Relaxed structures from a DFT study of interstitial Ca at the Frank partial of interstitial type in Si (Fd-3m)

They can include metastable forms and reference structures, such as a clean host or a free molecule. Learned potentials proposed many of the starting structures, and made any amorphous part.

The defect in the dipole's cell (CaSi624), relaxed in r2SCAN:
625
Lattice="20.0514 -20.3168 -0.0005 20.2121 20.3168 -0.0013 0 0 15.3992" pbc="T T T"
Si 25.354 -12.395 0.02
Si 18.636 -9.758 0.017
Si 14.11 -9.14 0.003
Si 20.885 -9.02 0.039
Si 14.134 -6.751 0.043
Si 25.547 6.791 0.036
Si 18.806 9.02 0.038
Si 25.593 9.181 0.002
Si 21.056 9.767 0.017
Si 14.344 12.396 0.017
Si 25.368 -10.053 0.058
Si 27.654 -9.526 0.102
Si 27.651 -7.145 0.117
Si 20.904 -6.672 0.079
Si 29.919 -6.573 0.129
Si 23.181 -5.998 0.099
Si 16.365 -5.888 0.067
Si 23.209 -3.63 0.138
Si 16.378 -3.511 0.118
Si 11.804 -2.801 0.12
Si 18.652 -2.738 0.128
Si 21.016 2.742 0.127
Si 23.285 3.526 0.114
Si 16.446 3.607 0.14
Si 23.321 5.906 0.066
Si 16.494 5.982 0.1
Si 9.775 6.562 0.132
Si 18.774 6.669 0.078
Si 12.04 7.143 0.12
Si 12.04 9.524 0.102
Si 14.325 10.054 0.058
Si 29.944 -4.179 0.161
Si 25.49 -2.941 0.162
Si 18.699 -0.368 0.193
Si 20.969 0.371 0.191
Si 14.162 2.899 0.168
Si 9.756 4.166 0.177
Si 25.41 -0.541 0.27
Si 14.174 0.48 0.281
Si 11.917 -0.289 0.425
Si 27.646 0.158 0.358
Si 8.306 -1.339 1.472
Si 31.668 1.351 1.451
Si 6.019 -1.137 1.597
Si 33.783 -1.147 1.645
Si 33.898 1.114 1.613
Si 19.759 -19.147 1.748
Si 35.889 -1.973 1.732
Si 5.959 1.124 1.655
Si 3.85 1.955 1.738
Si 37.826 1.985 1.728
Si 22.097 18.347 1.73
Si 19.95 19.157 1.747
Si 17.557 -15.99 1.835
Si 6.402 -4.771 1.84
Si 8.517 -3.633 1.841
Si 31.277 3.718 1.824
Si 33.368 4.835 1.832
Si 22.143 16.004 1.834
Si 24.116 -16.061 1.869
Si 19.754 -15.202 1.853
Si 26.439 -13.253 1.945
Si 13.074 -13.16 1.865
Si 19.745 -12.87 1.897
Si 15.263 -12.21 1.887
Si 21.982 -12.148 1.919
Si 15.264 -9.853 1.925
Si 10.805 -9.549 1.89
Si 17.494 -9.012 1.947
Si 10.87 -7.18 1.887
Si 33.345 -4.743 1.893
Si 35.644 -4.267 1.867
Si 6.361 4.739 1.898
Si 28.819 7.235 1.88
Si 22.206 9.029 1.945
Si 28.9 9.602 1.888
Si 24.435 9.885 1.924
Si 17.716 12.151 1.918
Si 24.449 12.243 1.886
Si 19.951 12.88 1.896
Si 13.258 13.249 1.943
Si 26.634 13.219 1.865
Si 19.949 15.211 1.852
Si 28.739 -10.442 2.031
Si 22.001 -9.813 1.961
Si 24.278 -9.193 1.986
Si 31.005 -7.499 2.041
Si 24.295 -6.832 2.022
Si 17.51 -6.651 1.988
Si 26.577 -6.223 2.048
Si 12.979 -6.009 1.971
Si 19.771 -5.886 2.008
Si 12.973 -3.58 2.035
Si 19.798 -3.524 2.05
Si 24.42 2.725 2.048
Si 19.872 3.529 2.049
Si 26.632 3.651 2.031
Si 19.914 5.892 2.007
Si 26.708 6.066 1.966
Si 13.107 6.21 2.048
Si 22.175 6.666 1.987
Si 15.387 6.828 2.022
Si 8.692 7.496 2.042
Si 15.414 9.191 1.985
Si 17.691 9.817 1.96
Si 10.955 10.439 2.031
Si 26.596 -3.819 2.085
Si 28.892 -3.237 2.139
Si 22.082 -2.803 2.068
Si 15.227 -2.726 2.05
Si 22.096 -0.427 2.127
Si 17.564 0.425 2.125
Ca 29.144 1.949 2.066
Si 17.588 2.8 2.068
Si 10.79 3.158 2.137
Si 13.067 3.804 2.084
Si 15.302 -0.333 2.178
Si 24.354 0.331 2.181
Si 10.879 0.722 2.424
Si 28.787 -0.831 2.46
Si 8.831 -0.068 3.334
Si 30.933 0.035 3.294
Si 5.044 -1.931 3.544
Si 32.591 -1.618 3.571
Si 2.89 -1.161 3.646
Si 7.158 1.595 3.575
Si 34.716 1.962 3.592
Si 20.768 -18.343 3.679
Si 36.858 -1.146 3.664
Si 2.853 1.153 3.662
Si 36.857 1.169 3.66
Si 18.944 18.351 3.68
Si 20.829 -16 3.775
Si 23.046 -15.263 3.797
Si 16.471 -15.214 3.77
Si 23.073 -12.95 3.842
Si 16.421 -12.893 3.811
Si 18.637 -12.095 3.827
Si 11.956 -10.202 3.815
Si 9.719 -6.531 3.801
Si 5.197 -4.22 3.755
Si 9.742 -4.146 3.789
Si 32.255 -3.897 3.815
Si 7.443 3.881 3.819
Si 29.965 4.245 3.822
Si 34.514 4.247 3.77
Si 29.99 6.611 3.789
Si 32.117 7.758 3.797
Si 27.752 10.25 3.815
Si 21.064 12.109 3.825
Si 27.807 12.612 3.795
Si 23.279 12.916 3.806
Si 16.625 12.951 3.842
Si 23.24 15.238 3.764
Si 16.658 15.263 3.8
Si 18.873 16.008 3.774
Si 25.354 -12.396 3.871
Si 25.368 -10.054 3.91
Si 18.639 -9.755 3.869
Si 14.11 -9.141 3.853
Si 20.889 -9.014 3.89
Si 14.133 -6.752 3.892
Si 20.91 -6.665 3.93
Si 16.364 -5.889 3.918
Si 23.323 5.905 3.915
Si 16.494 5.982 3.95
Si 18.774 6.669 3.929
Si 25.55 6.79 3.892
Si 18.805 9.02 3.889
Si 25.595 9.181 3.853
Si 21.055 9.767 3.867
Si 14.325 10.054 3.909
Si 14.344 12.397 3.871
Si 27.654 -9.527 3.954
Si 27.652 -7.146 3.971
Si 29.921 -6.578 3.987
Si 23.189 -5.985 3.951
Si 29.942 -4.185 4.042
Si 23.221 -3.612 3.99
Si 16.378 -3.512 3.969
Si 25.507 -2.914 4.023
Si 11.804 -2.801 3.97
Si 18.651 -2.739 3.979
Si 18.698 -0.368 4.044
Si 20.967 0.371 4.045
Si 21.016 2.742 3.98
Si 14.162 2.899 4.018
Si 23.286 3.526 3.97
Si 16.446 3.608 3.99
Si 9.755 4.166 4.027
Si 9.775 6.562 3.982
Si 12.04 7.143 3.97
Si 12.04 9.524 3.953
Si 25.479 -0.499 4.13
Si 14.175 0.48 4.131
Si 27.752 2.936 4.113
Si 11.917 -0.289 4.274
Si 27.725 0.267 4.309
Si 8.306 -1.339 5.322
Si 31.392 1.349 5.304
Si 6.019 -1.137 5.447
Si 33.68 1.146 5.449
Si 33.749 -1.115 5.518
Si 5.958 1.124 5.505
Si 19.77 -19.148 5.607
Si 35.857 -1.95 5.588
Si 3.849 1.954 5.589
Si 37.841 1.985 5.596
Si 22.099 18.346 5.581
Si 19.953 19.157 5.601
Si 24.116 -16.062 5.719
Si 17.56 -15.989 5.69
Si 19.755 -15.2 5.705
Si 13.062 -13.191 5.719
Si 19.747 -12.869 5.749
Si 15.248 -12.22 5.739
Si 10.806 -9.554 5.741
Si 10.868 -7.183 5.736
Si 6.401 -4.771 5.689
Si 35.633 -4.251 5.717
Si 8.516 -3.634 5.69
Si 31.175 3.648 5.702
Si 6.36 4.738 5.748
Si 33.289 4.796 5.693
Si 28.831 7.224 5.738
Si 28.901 9.597 5.739
Si 24.447 12.244 5.736
Si 19.951 12.88 5.746
Si 26.633 13.219 5.714
Si 19.949 15.212 5.704
Si 22.143 16.005 5.684
Si 26.439 -13.253 5.795
Si 21.984 -12.145 5.77
Si 15.26 -9.861 5.775
Si 22.003 -9.81 5.812
Si 24.28 -9.188 5.836
Si 17.491 -9.014 5.797
Si 17.51 -6.653 5.838
Si 12.979 -6.012 5.821
Si 33.337 -4.738 5.751
Si 26.704 6.08 5.832
Si 22.176 6.666 5.838
Si 22.205 9.029 5.795
Si 15.414 9.191 5.836
Si 17.691 9.816 5.811
Si 24.434 9.886 5.775
Si 17.716 12.15 5.77
Si 13.256 13.253 5.796
Si 28.739 -10.443 5.882
Si 31.005 -7.502 5.897
Si 24.3 -6.825 5.872
Si 26.582 -6.211 5.899
Si 19.772 -5.885 5.858
Si 26.614 -3.805 5.936
Si 12.972 -3.582 5.885
Si 19.801 -3.523 5.9
Si 22.086 -2.798 5.919
Si 15.227 -2.727 5.901
Si 24.41 2.731 5.913
Si 17.587 2.8 5.918
Si 19.871 3.529 5.901
Si 13.067 3.804 5.933
Si 19.914 5.892 5.857
Si 13.107 6.209 5.897
Si 15.387 6.828 5.871
Si 8.692 7.495 5.892
Si 10.956 10.437 5.884
Si 28.894 -3.162 5.989
Si 22.106 -0.422 5.975
Si 15.301 -0.334 6.029
Si 24.368 0.336 6.033
Si 17.564 0.425 5.976
Si 10.79 3.158 5.986
Si 26.62 3.666 6.003
Si 28.808 -0.723 6.29
Si 10.88 0.722 6.273
Si 8.832 -0.069 7.183
Si 30.863 0.081 7.174
Si 5.045 -1.931 7.395
Si 32.532 -1.588 7.427
Si 7.161 1.595 7.423
Si 34.651 1.947 7.398
Si 20.774 -18.342 7.535
Si 2.891 -1.162 7.497
Si 36.85 -1.142 7.513
Si 2.858 1.152 7.516
Si 36.807 1.172 7.493
Si 18.937 18.353 7.528
Si 20.83 -15.999 7.626
Si 23.047 -15.262 7.647
Si 16.456 -15.221 7.617
Si 5.197 -4.221 7.606
Si 9.739 -4.148 7.638
Si 29.942 4.174 7.645
Si 34.496 4.238 7.606
Si 32.104 7.736 7.647
Si 27.804 12.611 7.644
Si 23.239 15.24 7.615
Si 16.652 15.27 7.646
Si 18.869 16.01 7.623
Si 16.416 -12.898 7.659
Si 23.074 -12.949 7.692
Si 25.355 -12.394 7.721
Si 18.632 -12.097 7.676
Si 11.95 -10.218 7.666
Si 18.638 -9.756 7.718
Si 14.105 -9.15 7.703
Si 20.889 -9.013 7.739
Si 14.13 -6.758 7.742
Si 9.718 -6.535 7.652
Si 32.247 -3.875 7.668
Si 7.445 3.881 7.669
Si 29.98 6.562 7.65
Si 18.805 9.02 7.739
Si 25.589 9.188 7.707
Si 21.055 9.768 7.717
Si 27.751 10.248 7.666
Si 21.064 12.109 7.675
Si 14.343 12.398 7.721
Si 23.277 12.919 7.656
Si 16.623 12.956 7.691
Si 25.369 -10.052 7.759
Si 27.655 -9.524 7.803
Si 27.652 -7.143 7.82
Si 20.913 -6.662 7.779
Si 29.916 -6.561 7.832
Si 23.193 -5.978 7.8
Si 16.363 -5.892 7.767
Si 23.232 -3.604 7.84
Si 16.377 -3.514 7.818
Si 11.803 -2.803 7.819
Si 18.652 -2.739 7.829
Si 21.012 2.744 7.833
Si 27.886 2.818 7.841
Si 23.281 3.527 7.832
Si 16.443 3.607 7.839
Si 23.324 5.908 7.768
Si 16.493 5.983 7.8
Si 9.776 6.562 7.832
Si 18.772 6.669 7.778
Si 25.551 6.801 7.754
Si 12.04 7.142 7.82
Si 12.041 9.522 7.804
Si 14.325 10.055 7.759
Si 29.935 -4.164 7.879
Si 25.518 -2.897 7.869
Si 18.701 -0.368 7.893
Si 20.972 0.372 7.893
Si 14.16 2.898 7.867
Si 9.756 4.166 7.877
Si 25.502 -0.479 7.982
Si 14.172 0.479 7.98
Si 11.915 -0.29 8.124
Si 27.756 0.299 8.128
Si 8.309 -1.339 9.172
Si 31.387 1.358 9.168
Si 6.022 -1.137 9.296
Si 33.674 1.15 9.299
Si 19.749 -19.147 9.448
Si 35.846 -1.946 9.436
Si 33.736 -1.112 9.355
Si 5.965 1.124 9.355
Si 3.858 1.956 9.438
Si 37.813 1.983 9.429
Si 22.094 18.347 9.431
Si 19.947 19.158 9.449
Si 17.552 -15.991 9.535
Si 6.402 -4.772 9.54
Si 8.517 -3.634 9.541
Si 31.169 3.653 9.544
Si 33.286 4.792 9.537
Si 22.141 16.005 9.534
Si 24.119 -16.061 9.568
Si 19.749 -15.202 9.553
Si 26.441 -13.253 9.644
Si 13.06 -13.196 9.568
Si 19.745 -12.87 9.597
Si 15.246 -12.222 9.587
Si 21.982 -12.145 9.619
Si 15.259 -9.864 9.625
Si 10.806 -9.561 9.591
Si 17.489 -9.015 9.646
Si 10.867 -7.187 9.587
Si 33.335 -4.732 9.595
Si 35.631 -4.247 9.566
Si 6.363 4.739 9.597
Si 28.828 7.216 9.585
Si 22.203 9.031 9.646
Si 28.898 9.59 9.589
Si 24.429 9.896 9.624
Si 17.714 12.153 9.618
Si 24.445 12.251 9.586
Si 19.95 12.881 9.596
Si 26.634 13.218 9.566
Si 13.255 13.258 9.644
Si 19.946 15.213 9.552
Si 28.74 -10.442 9.731
Si 22.003 -9.811 9.661
Si 24.28 -9.187 9.685
Si 31.004 -7.497 9.739
Si 24.301 -6.824 9.721
Si 17.51 -6.654 9.688
Si 26.583 -6.208 9.747
Si 12.977 -6.016 9.671
Si 19.772 -5.885 9.707
Si 12.97 -3.584 9.735
Si 19.803 -3.522 9.749
Si 15.225 -2.728 9.75
Si 19.863 3.529 9.749
Si 26.702 3.606 9.737
Si 19.912 5.893 9.706
Si 26.717 6.043 9.67
Si 13.107 6.209 9.748
Si 22.174 6.667 9.687
Si 15.387 6.829 9.722
Si 8.693 7.496 9.742
Si 15.414 9.192 9.686
Si 17.69 9.818 9.661
Si 10.955 10.441 9.73
Si 26.617 -3.801 9.782
Si 28.895 -3.153 9.836
Si 22.089 -2.796 9.767
Si 22.11 -0.421 9.824
Si 17.561 0.424 9.823
Si 24.45 2.734 9.751
Si 17.581 2.8 9.767
Si 10.79 3.158 9.836
Si 13.067 3.803 9.783
Si 15.3 -0.335 9.877
Si 24.372 0.341 9.877
Si 28.807 -0.711 10.125
Si 10.88 0.722 10.124
Si 8.833 -0.069 11.035
Si 30.859 0.08 11.03
Si 5.046 -1.931 11.243
Si 34.654 1.948 11.244
Si 32.532 -1.586 11.273
Si 2.893 -1.161 11.344
Si 36.809 1.173 11.343
Si 7.161 1.595 11.276
Si 20.774 -18.342 11.37
Si 36.845 -1.141 11.36
Si 2.857 1.152 11.358
Si 18.933 18.353 11.377
Si 20.831 -16 11.471
Si 23.047 -15.263 11.495
Si 16.453 -15.221 11.465
Si 16.415 -12.898 11.507
Si 23.074 -12.949 11.54
Si 18.632 -12.097 11.525
Si 11.949 -10.219 11.518
Si 9.719 -6.534 11.503
Si 5.197 -4.22 11.455
Si 9.74 -4.147 11.489
Si 32.25 -3.874 11.516
Si 7.445 3.881 11.519
Si 29.941 4.176 11.488
Si 34.493 4.238 11.451
Si 29.978 6.563 11.501
Si 32.103 7.734 11.495
Si 25.591 9.188 11.546
Si 27.754 10.245 11.517
Si 21.064 12.109 11.524
Si 27.806 12.609 11.496
Si 23.277 12.919 11.508
Si 16.622 12.957 11.54
Si 23.239 15.24 11.465
Si 16.652 15.271 11.494
Si 18.868 16.01 11.472
Si 25.355 -12.395 11.569
Si 25.369 -10.053 11.607
Si 18.638 -9.756 11.567
Si 14.104 -9.151 11.553
Si 20.888 -9.013 11.588
Si 14.129 -6.76 11.593
Si 20.913 -6.663 11.628
Si 23.193 -5.979 11.649
Si 16.361 -5.893 11.616
Si 23.323 5.906 11.614
Si 16.493 5.982 11.649
Si 18.772 6.669 11.628
Si 25.55 6.8 11.577
Si 18.805 9.02 11.588
Si 21.054 9.768 11.567
Si 14.324 10.057 11.608
Si 14.342 12.401 11.57
Si 27.654 -9.525 11.652
Si 27.652 -7.144 11.667
Si 29.917 -6.566 11.677
Si 29.938 -4.172 11.716
Si 23.232 -3.604 11.688
Si 16.376 -3.515 11.667
Si 25.518 -2.897 11.715
Si 11.803 -2.803 11.67
Si 18.65 -2.74 11.677
Si 18.695 -0.369 11.74
Si 20.965 0.371 11.736
Si 21.012 2.743 11.673
Si 27.882 2.818 11.655
Si 14.16 2.898 11.718
Si 23.281 3.525 11.656
Si 16.443 3.607 11.69
Si 9.757 4.167 11.727
Si 9.776 6.562 11.682
Si 12.04 7.144 11.669
Si 12.04 9.525 11.652
Si 25.503 -0.478 11.828
Si 14.173 0.479 11.83
Si 11.916 -0.29 11.974
Si 27.758 0.302 11.969
Si 8.306 -1.339 13.022
Si 31.387 1.36 13.018
Si 6.019 -1.137 13.146
Si 33.675 1.148 13.143
Si 33.735 -1.113 13.203
Si 5.959 1.124 13.204
Si 19.77 -19.148 13.29
Si 35.846 -1.946 13.286
Si 3.85 1.955 13.286
Si 37.841 1.986 13.263
Si 22.1 18.346 13.278
Si 19.954 19.158 13.292
Si 24.117 -16.062 13.417
Si 17.562 -15.99 13.378
Si 19.756 -15.2 13.4
Si 13.061 -13.191 13.417
Si 19.748 -12.869 13.445
Si 15.247 -12.22 13.436
Si 10.805 -9.556 13.442
Si 10.868 -7.185 13.438
Si 6.401 -4.771 13.389
Si 33.336 -4.731 13.444
Si 35.632 -4.247 13.416
Si 8.516 -3.634 13.391
Si 31.167 3.655 13.389
Si 6.361 4.739 13.447
Si 33.284 4.797 13.384
Si 28.832 7.216 13.438
Si 28.901 9.589 13.444
Si 24.448 12.244 13.435
Si 19.951 12.88 13.445
Si 26.633 13.219 13.415
Si 19.949 15.212 13.4
Si 22.143 16.005 13.384
Si 26.44 -13.253 13.494
Si 21.984 -12.145 13.468
Si 15.259 -9.861 13.475
Si 22.003 -9.811 13.51
Si 24.281 -9.188 13.534
Si 17.49 -9.015 13.495
Si 17.508 -6.654 13.537
Si 12.978 -6.013 13.521
Si 26.624 3.667 13.477
Si 26.701 6.079 13.505
Si 22.175 6.666 13.535
Si 22.205 9.029 13.495
Si 15.414 9.191 13.534
Si 17.691 9.816 13.509
Si 24.435 9.886 13.472
Si 17.716 12.151 13.465
Si 13.255 13.259 13.494
Si 28.739 -10.442 13.58
Si 31.004 -7.499 13.586
Si 24.301 -6.826 13.569
Si 26.584 -6.211 13.594
Si 19.769 -5.888 13.556
Si 26.617 -3.804 13.627
Si 12.972 -3.582 13.585
Si 19.798 -3.525 13.597
Si 22.082 -2.802 13.614
Si 15.226 -2.727 13.6
Si 24.414 2.73 13.588
Si 17.586 2.8 13.617
Si 19.871 3.529 13.597
Si 13.067 3.804 13.633
Si 19.914 5.892 13.555
Si 13.107 6.21 13.597
Si 15.387 6.828 13.571
Si 8.692 7.496 13.591
Si 10.955 10.44 13.58
Si 28.905 -3.171 13.673
Si 22.092 -0.427 13.668
Si 15.301 -0.335 13.728
Si 24.349 0.332 13.71
Si 17.564 0.425 13.674
Si 10.79 3.159 13.686
Si 28.819 -0.735 13.96
Si 10.879 0.723 13.974
Si 8.831 -0.068 14.884
Si 30.872 0.095 14.889
Si 5.044 -1.931 15.093
Si 32.542 -1.584 15.13
Si 7.158 1.596 15.124
Si 34.705 1.957 15.057
Si 20.769 -18.342 15.226
Si 2.89 -1.161 15.195
Si 36.861 -1.144 15.202
Si 2.854 1.153 15.211
Si 36.85 1.172 15.176
Si 18.946 18.351 15.222
Si 20.829 -16 15.322
Si 23.046 -15.263 15.345
Si 16.472 -15.217 15.31
Si 5.197 -4.22 15.305
Si 9.742 -4.146 15.338
Si 29.933 4.203 15.328
Si 34.517 4.241 15.281
Si 32.11 7.756 15.343
Si 27.806 12.613 15.344
Si 23.24 15.238 15.314
Si 16.657 15.264 15.339
Si 18.872 16.008 15.321
Si 16.42 -12.895 15.354
Si 23.074 -12.95 15.39
Si 18.635 -12.098 15.374
Si 11.957 -10.203 15.368
Si 9.719 -6.531 15.352
Si 32.256 -3.874 15.371
Si 27.757 2.919 15.38
Si 7.444 3.881 15.369
Si 29.993 6.585 15.361
Si 27.75 10.251 15.365
Si 21.065 12.109 15.374
Si 23.279 12.916 15.357
Si 16.624 12.951 15.387
